Relaxed structures from a DFT study of a free-standing (112) film of 8 cation layers cut from tetragonal (P42/nmc) ZrO2; indexed on a 3.6 × 3.6 × 5.2 Å cell, with 2 × (O replaced by 2 F) on each face per 37 Å² cell

They can include metastable forms, forms that only their symmetry keeps from distorting, and reference structures, such as a clean host or a free molecule. Many lattices were held, and may come from another functional. Learned potentials proposed many of the starting structures, and made any amorphous part.

A film (8 F, 28 O and 16 Zr atoms), relaxed in r2SCAN+rVV10:
52
Lattice="5.0837 0 0 0 7.2749 0 0 0 30.4" pbc="T T F"
F 2.284 3.657 7.011
F 3.106 0.462 7.051
F 0.733 1.327 8.596
F 3.901 5.645 8.555
Zr 2.544 0.314 8.843
Zr 2.468 4.058 8.852
O 1.42 5.891 8.965
O 3.28 2.231 9.363
O 0.749 3.683 9.901
Zr 0.054 5.716 10.471
O 3.79 0.055 10.575
Zr 5.005 1.963 10.567
O 1.221 0.353 10.847
O 3.4 4.516 10.804
O 3.801 2.182 12.235
O 0.834 5.209 12.257
O 1.254 2.433 12.417
Zr 2.517 0.522 12.471
Zr 2.583 4.059 12.604
O 3.349 6.038 13.074
O 0.772 0.243 13.646
Zr 0.023 2.198 14.13
Zr 0.022 5.732 14.241
O 3.835 3.878 14.313
O 3.289 1.107 14.451
O 1.293 4.058 14.5
O 0.747 1.687 15.948
O 3.834 6.01 15.898
O 1.293 6.19 16.086
Zr 2.564 4.337 16.157
Zr 2.565 0.597 16.269
O 3.313 2.551 16.754
O 0.809 4.03 17.327
Zr 0.041 6.009 17.795
Zr 5.058 2.273 17.929
O 3.796 0.36 17.983
O 3.378 4.858 18.142
O 1.259 0.613 18.162
O 3.76 2.438 19.551
O 0.861 5.555 19.595
Zr 2.461 0.828 19.832
O 1.246 2.739 19.824
Zr 2.595 4.351 19.928
O 3.291 6.385 20.499
O 0.738 0.562 21.038
O 3.962 4.177 21.434
Zr 5.01 6.009 21.547
Zr 0.001 2.479 21.556
F 3.274 1.465 21.804
F 1.36 4.421 21.843
F 0.56 2.331 23.35
F 4.83 6.407 23.389
